Computed values

Si(100)(2×1)-F, one F atop each dimer atom, etch step (*Ge)2(*GeF)SiF → the surface without it + SiF2(g) (SiF2 leaving, with its neighbour's F; Ge in place of three of the site's Si neighbours), in-plane supercell area: 1.18 nm2 by r2SCAN+rVV10 (remark: for the first to leave a perfect terrace) => zero-point correction to the reaction energy to the separated products -0.11 eV